Simulation summary

| crystal | space group | method | result |
|---|---|---|---|
| Pa3Ge7Si2 | Amm2 | r²SCAN | ΔEf -0.3 eV atom⁻¹ |
| PbFCl-type europium fluorobromide | - | HSE | Eg^HSE06 3.17 eV |